ErMn2O5 (Pbam)
functional: HSE06 hybrid DFT
remark: 4f levels left out
computed direct band gap: 3.06 eV

InNbO4 (C2/m)
functional: HSE06 hybrid DFT
computed direct band gap: 5.46 eV
mass per unit volume: 5.31 g/cm^3
energy above the convex hull of competing phases: 21 meV/atom